- gas-phase reaction Sc(nPr)3 → Sc(nPr)2 + nPr: PBE0-D3(BJ) length of the Sc-C bond to the dissociating ligand before dissociation 2.189 angstrom, Σ(Wiberg-Mayer bond orders) to the leaving ligand 0.71, inverse compliance constant of the breaking bond 158 N/m, Bader charge of the leaving ligand in the reactant -0.61 e, electronic dissociation energy to frozen fragments 330 kJ mol⁻¹